C in Fd-3m, O on C's site next to S on C's site, charge +1, spin 1/2, about Cs symmetry, nucleus: C with 4 C at 1.53 to 1.55 Å, 2.33 Å from the atom with the most spin, mean of 2 alike / r2SCAN on HSE06 geometries (remark: in a test radical the isotropic part was over 25% off the all-electron value) / carbon-13 contact hyperfine coupling: 47.3 MHz / anisotropic ¹³C HFC A_aniso (A∥ = A_iso + 2A_aniso): 4.85 MHz
4H-SiC, pair made of an interstitial nitrogen atom and sulfur at the carbon position, 4H polytype, charge 0, spin 1/2, on the hexagonal site of C, about C1 symmetry, nucleus: C with 4 Si at 1.84 to 1.88 Å, 1.84 Å from the atom with the most spin / PBEsol on HSE06 geometries (remark: this charge is never the stable one) / carbon-13 contact hyperfine coupling: 31.0 MHz / anisotropic ¹³C HFC A_aniso (A∥ = A_iso + 2A_aniso): 1.83 MHz / spin density integrated over the atom's Voronoi cell: 0.033 electrons